Simulation summary

Compound, Space group, Functional, V/N [Å^3/atom]
Y4TiGe3O14, R-3m, r2SCAN, 11.2
tetragonal HgCo2As2, "I4/mmm, No. 139", r2SCAN, 20.8
VSbO5, C2/c, r2SCAN, 14.4
tetragonal Lu3Ba4HO7Br2, "I4mm, No. 107", HSEsol, 18.6